At the DFT (r2SCAN) level, Ni substituting for Si at the C core of the Lomer edge dislocation in cubic silicon carbide (SiC) (space group F-43m) (Burgers vector 1/2⟨110⟩, line along ⟨110⟩, glide plane (001), core structure: 5/7 ring, one defect per 12.3 Å of line) (remark: not checked against measurements; the crystal between the cell's cores is strongly sheared) shows a Fermi level above the bulk VBM at which the defect at the core changes between charge states +1 and 0 of 0.83 eV, a Fermi level above the bulk VBM at which the defect at the core changes between charge states 0 and -1 of 1.04 eV, a Fermi level above the bulk VBM at which the defect at the core changes between charge states -1 and -2 of 1.37 eV, a +2/+1 charge-state transition energy in the bulk crystal, away from the dislocation, referenced to the bulk valence band edge of 0.03 eV, a +1/0 charge-state transition energy in the bulk crystal, away from the dislocation, referenced to the bulk valence band edge of 0.41 eV and a 0/-1 charge-state transition energy in the bulk crystal, away from the dislocation, referenced to the bulk valence band edge of 0.86 eV.

According to DD-r²SCAN, Al on Si's site next to interstitial H in α-quartz SiO2 (space group P3221) (net spin 0 μB at charge 0 and 1 μB at charge -1) (remark: one charge is never the lowest (negative U)) has a (0/−1) defect level above the top of the valence band of 8.93 eV and a (0/−1) defect level below the bottom of the conduction band of 1.65 eV.

According to ωB97M-V/SMD//B3LYP-D4, the aqueous oxidation of the Zn-Se bond of Zn(OH)(H2O)2-SeH (a cluster model of ZnSe) by H2O2 (3 further explicit waters, etchant at 1 mol/L, multistep oxidation) (remark: this method missed its lab check; probably too high, as this functional overestimates saddles with a long O-O bond; includes the metal's uptake of water; the metal may hold too few waters) has a Gibbs energy at 25 °C of the 2nd TS (forming bond Se–O, breaking bonds Zn–Se and O–O, one hydrogen transfer) minus that of the separated reactants of 112.5 kJ/mol.

According to LAK on r²SCAN geometries, an O atom (bonded to 1 In, 2 Ga and 1 Zn; 3.39 Å from the defect) at an O vacancy with one H 2.6 Å away (charge -1; as H on metal; the missing O was bonded to 3 In and 1 Zn; the metals nearest to the vacant site are Ga at 1.7 Å, In at 1.7 Å, In at 2.5 Å, In at 2.9 Å and Zn at 3.2 Å) in a-In–Ga–Zn–O with cation ratio In:Ga:Zn = 4:1:1 (remark: such values missed their lab check; a learned potential made the glass; metals trap two of the electrons, and in HSE06 such forms are almost never as stable as charge +1) has a C_Q(¹⁷O) of 1.58 MHz.

According to hybrid DFT (HSE06), an Ag dopant on an Al site (AgAl) in YAG garnet (on the 16a site with 6 O neighbours at a mean 1.92 Å) (remark: less sure for a partly filled d or f shell; the host's gap may be too narrow) has a (−1/−2) defect level above the top of the valence band of 3.58 eV and a (−1/−2) defect level below the bottom of the conduction band of 2.71 eV.

At the HSE06 at r²SCAN's lattice level, B on Ga's site next to Sc on Ga's site in wurtzite GaN (space group P63mc) (charge +1, Cs symmetry) shows an average distance between the defect B atom and 3 neighboring N atoms of 1.513 Å.

At the ωB97M-V/SMD//B3LYP-D4 level, INT2, acid hydrolysis of the Si–N bond of silicon nitride cluster Si(NHSiH3)(NH2)2–NH2 with H3O⁺ in water (3 further explicit waters, etchant at 1 mol/L, associative path; at this point: adduct) shows a WBI of the Si–N bond to the leaving group of 0.46 and a Wiberg bond index of the newly formed Si–O bond of 0.37.

At the RPBE level, Ti diffusion along the Σ7 (321)[-111] symmetric tilt grain boundary in fcc Ir (remark: the same calculation in r2SCAN missed its lab check) shows a Ti_Ir–V_Ir pair migration barrier along [-111] of 1.44 eV and a Ti_Ir–V_Ir pair migration barrier along [1-45] of 1.56 eV.

According to r²SCAN+rVV10, the etch step SF6(g) → 3 F (each on 1 Ta) + SF3 (near the surface, with no covalent bond to it), where the SF3 is held as a cation (SF6 breaking its S-F bond) on bare TaN(0001) in the θ phase, ending in Ta (0.89 nm² cell) (remark: not checked against measurements; its electronic state is in doubt; the surface is metastable, as it has a lower form) has an adsorption energy before reaction (negative if bound) of -0.24 eV and a reaction energy relative to the separated reactants of -5.21 eV.

At the rev-vdW-DF2 level, SiH2Cl2 adsorbed on Si-terminated CoSi2(111) precovered with 3.4 (EtCp) per nm² (1.49 nm² cell) (remark: the layer has a lower arrangement that the search missed) shows an intra-adsorbate Cl–Si bond length of 2.06 Å and an intra-adsorbate Si–H bond length of 1.48 Å.

According to r²SCAN+rVV10//rev-vdW-DF2, NH2 adsorbed on Rh(111) precovered with 11.9 F per nm² (1.01 nm² cell) (remark: the same calculation in rev-vdW-DF2 missed its lab check on clean surfaces; the layer rearranges into a higher form than its reference, and a lower one may exist; the slab's lower magnetic state isn't used) has an energy of formation from NH3(g) and H2(g) of -0.52 eV and a coverage-induced change in adsorption energy from the clean surface (positive if weaker) of 0.06 eV.

According to r²SCAN+rVV10, Ti(NMe2)4 adsorbed on bare In0.5Ga0.5As(110) (coverage 0.51 per nm², intact) (remark: the alloy is an ordered stand-in) has a shortest Ti(adsorbate)-As(surface) bond length of 2.85 Å, a shortest N(adsorbate)-In(surface) bond length of 2.33 Å, a shortest N(adsorbate)-Ga(surface) bond length of 2.08 Å, a maximum change in Ti–N bond length upon adsorption of 0.262 Å and a maximum change in C–N bond length upon adsorption of 0.028 Å.